{"formula": "Ta2W3S5Se5", "sg": "Cm", "xc": "optB88-vdW", "N(E) within ~0.4 eV of EF [states/eV per atom]": 0.257}
{"formula": "Si6C5Ge", "sg": "Pm", "xc": "GGA-PBEsol", "N(E) within ~0.4 eV of EF [states/eV per atom]": 0.090}
{"formula": "ordered Ta0.25Nb0.75W", "sg": "No. 47", "case": "Mo_W (next to 8 Nb), 12.5% Mo", "xc": "GGA-PBEsol", "N(E) within ~0.4 eV of EF [states/eV per atom]": 0.673}
{"formula": "W5V4", "sg": "No. 139", "case": "Ti_V, 12.5% Ti", "xc": "r2SCAN+SOC", "N(E) within ~0.4 eV of EF [states/eV per atom]": 0.837}